Q: What does HSE06 give for the TaMoN(110) surface in P4/nmm (6.5 Å thick film)?
A: The work function is 3.79 eV.